Computed values

Task: estimate the PW91 result for the (11-20) wurtzite MgSe surface (4.2 Å film).
Answer: ionisation energy 6.3 eV